Q: What does r²SCAN+SOC give for MoAg(010) (P21/m) (d_slab = 10.2 Å) (remark: doubtful: it includes the strain energy of another functional's geometry)?
A: The surface formation energy is 1.94 J/m^2.

Task: estimate the WC result for a (001) film of Co3Pd2 (about 8 Å thick ({210} on the underlying cubic axes), with Ni for the outermost Pd).
Answer: N(E) within ~0.2 eV of EF 1.336 states/eV per atom, DOS spin polarization near EF -75.78 % and maximum spin magnetic moment on a single atom 1.868 μB

Task: estimate the DFT-PBE result for neutral antisite C on the Ge sublattice in Si2CGe (R3m) (+0.5% biaxial strain in the (0001) plane of the ordered structure, 28-atom supercell, referenced to the pure elements).
Answer: defect formation enthalpy ΔHf -0.85 eV

Q: What does vdW-DF-cx give for a freestanding sheet of PdNb2S6 (C2/m) (layer number N = 1)?
A: The N(E) within ~0.2 eV of EF is 0.160 states/eV per atom.

Q: What does DFT-PBEsol give for a slab cut parallel to the (111) plane of Pd (thickness ≈ 13 Å, Ru substituted for the outermost Pd)?
A: The N(E) within ~0.2 eV of EF is 1.649 states/eV per atom.

Q: What does Stillinger-Weber (force field) give for Zn3STe2 (P3m1)?
A: The atomic volume is 25.5 Å³ per atom.

Task: estimate the DFT (r2SCAN) result for the (110) surface of AlN (Fm-3m) (21.5 Å film).
Answer: CBM depth below vacuum 3.07 eV
Measurements on AlN (wurtzite, P63mc) find an electron affinity of 1.9 eV (298 K).

Q: What does PET-OMat-S (machine-learned potential) give for Sn substituting for Ge (site 1 of 2) in Si3C2Ge (Pm) (1/4 substitution)?
A: The substitution energy E_sub is 1.71 eV.